Calculated properties

When Y2ZrZn6 (P6/mmm) is calculated with r²SCAN, the magnetization is 0.046 T and the degree of spin polarisation at the Fermi energy is -15 %.
We ran r²SCAN on PbZrO3 (Amm2) and found that its me*[010] is 0.34 m0, its effective electron mass in the c direction is 0.35 m0 and its electron effective mass along a is 0.43 m0.
When Ba2ScIrO6 (Fm-3m) is calculated with HSE, the theoretical smallest direct gap is 1.12 eV.
We ran r²SCAN on FrSb(AsO4)2 (P-3) and found that its Vzz at the Fr nucleus is 14.6 ×10²¹ V/m², its quadrupole asymmetry parameter for francium is 0.00, its Vzz at the Sb nucleus is -0.76 ×10²¹ V/m², its quadrupole asymmetry parameter for antimony is 0.00, its Sb quadrupolar coupling magnitude is 10.0 MHz and its highest Sb NQR frequency is 3.00 MHz.
We ran r²SCAN on La2ZrZn (P4mm) and found that its La 5d electron count per atom (filled states) is 2.5, its barycentre of the filled part of the La 5d band referenced to the Fermi energy is -1.15 eV, its La 4f electron count per atom (filled states) is 0.1, its barycentre of the filled part of the La 4f band referenced to the Fermi energy is -0.71 eV, its Zr 4d electron count per atom (filled states) is 3.2 and its barycentre of the filled part of the Zr 4d band referenced to the Fermi energy is -1.33 eV.
We ran r²SCAN on Sc12Co5In (Immm) and found that its nearest-neighbour Co–Co distance is 2.15 Å, its minimum scandium–cobalt bond distance d_min is 2.50 Å and its minimum scandium–indium bond distance d_min is 3.10 Å.
When URhSn (P-62m) is calculated with r²SCAN, the Vzz at the Sn nucleus is 9.28 ×10²¹ V/m² and the quadrupole asymmetry parameter for tin is 0.27.
When Ti2NiPdCu2Ga2 (P-4m2) is calculated with r²SCAN, the Vzz at the Ti nucleus is 0.49 ×10²¹ V/m², the quadrupole asymmetry parameter for titanium is 0.71, the Ti quadrupolar coupling magnitude is 2.92 MHz, the highest Ti NQR frequency is 0.593 MHz, the Vzz at the Ni nucleus is 0.35 ×10²¹ V/m² and the quadrupole asymmetry parameter for nickel is 0.00.
When Fr2NpBr6 (Fm-3m) is calculated with r2SCAN+rVV10, the CBM effective mass is 8.30 m0.
We ran r²SCAN on RbLa2NbO6 (C2/m) and found that its minimum niobium–oxygen bond distance d_min is 1.83 Å, its minimum lanthanum–oxygen bond distance d_min is 2.36 Å and its minimum rubidium–oxygen bond distance d_min is 2.71 Å.
When CeYSeS (R3m) is calculated with r²SCAN, the ΔHf is -2.21 eV/atom.
We ran r2SCAN shifted to the HSE06 gap on K2CrPu3O12 (C2/m) and found that its theoretical offset of the absorption onset above the band gap is 0.13 eV, its optical absorption edge at 10 μm⁻¹ (direct transitions only) is 2.25 eV, its linear absorption coefficient (direct transitions, 589 nm) is 1.7 per μm and its maximum theoretical PV efficiency for a 0.5-micrometer-thick absorber (direct absorption only) is 20.2 %.
We ran HSE on CsPaTe2 (R-3m) and found that its theoretical band gap is 0.00 eV.
We ran r²SCAN on PdZn3Al12 (P4/mmm) and found that its average Bader volume of Pd is 24.0 Å^3, its average Bader volume of Zn is 17.3 Å^3 and its average Bader volume of Al is 14.4 Å^3.
We ran r2SCAN+rVV10 on TlGaHfBr6 (P-31c) and found that its Br quadrupolar coupling magnitude is 98.8 MHz and its highest Br NQR frequency is 55.1 MHz.
We ran r2SCAN+rVV10 on Cs6ZnCl8 (R-3) and found that its cell volume per atom is 34.8 Å3/atom.